Calculated properties

Sr2GeSiN4 (space group I-4) was studied in PBEsol, where its ε(0) equals 14.8.

Y$_2$TeSeF$_2$ (space group C2/m) (biaxially strained by -0.5% in the (010) plane) was studied in r²SCAN, where its ε(0) equals 17.9.

Within AM05, Be$_4$Se$_3$O (space group P$\bar{4}$3m) is found to have an ε(0) of 9.7.

Within PBEsol, Ir$_4$SbAs$_3$Se$_4$ (space group R3) is found to have an ε(0) of 22.6.

Within PBEsol, RbCdClBr2 (space group P21/m) is found to have an ε(0) of 8.4.

Within r²SCAN, Mg$_2$ZnCd$_2$S$_5$ (space group Imm2) is found to have an ε(0) of 7.8.

BaPbWO6 (space group P312) was studied in r²SCAN, where its ε(0) equals 25.8.

Sr$_2$Sc$_3$InO$_8$ (space group Cm) was studied in r²SCAN, where its ε(0) equals 20.1.